Simulation summary

We ran r²SCAN on Ge_Ga (9-fold site) in orthorhombic Ga3Co2Ca (Cmcm, orthorhombic) (sublattice concentration 1/12) and found that its near-Fermi-level density of states (DOS, window half-width ≈ 0.4 eV) is 0.614 states/eV per atom.
We ran r²SCAN on tetragonal Al6AgSr (P4/mmm, tetragonal) and found that its volume is 20.7 Å³ per atom.
We ran vdW-DF-C09 on rhombohedral Cr3N2(0001) (R-3c, rhombohedral) (9.4 Å slab) (remark: doubtful: it includes the strain energy of another functional's geometry) and found that its surface formation energy is 2.69 J/m².
When As_Se in orthorhombic Hg2CdS2Se (Cmc2_1, orthorhombic) (sublattice concentration 1/6) is calculated with SCAN+rVV10 (remark: doubtful: it includes the strain energy of another functional's geometry), the ΔE_sub is 1.69 eV.